Computed values

We ran r2SCAN ΔSCF on Y on Hf's site next to interstitial Cu in monoclinic HfO2 (space group P21/c) (charge -2, atom: Cu with 4 O at 1.94 to 2.47 Å and 5 Hf at 2.55 to 2.82 Å, part of the defect) (remark: such values missed their lab check, which had only other elements) and found that its Cu 2p BE shift referenced to the copper-on-hafnium defect with charge -3 is 2.27 eV, its initial-state term of ΔE_B(Cu 2p) (reference: Cu on the Hf site, defect charge -3) is 2.98 eV and its core-hole screening contribution to the Cu 2p binding-energy shift with respect to substitutional Cu_Hf with charge -3 is -0.71 eV.